According to PBEsol + Landauer transport, the D022 Al3Nb(112) / 7.3 O atoms per nm² / D022 Al3Nb(112) junction (bottom-up layer sequence, 0° between close-packed rows, leads aligned with one another) (remark: the same calculation in r2SCAN missed its lab check on sharp joins of pure metals; an idealized interface; sensitive to the cell, as the crystal has few channels; its magnetic state is unsure) has a spin-up resistance-area product of 20.1 fΩ m² and a spin-down areal resistance of 24.1 fΩ m².
According to r2SCAN + Landauer transport, Co at the Σ7 (21-30)[0001] symmetric tilt grain boundary in hcp Ru (substituting for Ru, 1.64 solute atoms per nm²) (remark: this method missed its lab check on pure metals' clean boundaries; what a magnetic solute adds depends strongly on the functional; the functionals differ on the solute's moment; may not be converged) has a spin-up resistance-area product of 1.17 fΩ m² and a spin-down areal resistance of 1.19 fΩ m².